With HSE06+BSE, we obtain for CsBeBrCl₂ (space group Cc, #9) (+2.4% strain applied along the [100] axis) an E_b^exc of the direct-exciton ground state of 0.906 eV, an E_X (lowest bright state) of 5.516 eV and an index of refraction at 589 nm (excitons included) of 1.763.

With GGA-PBEsol, we obtain for Ga₂SeTe₂ (space group Imm2, #44) (remark: doubtful) a m_e* of 0.27 m₀.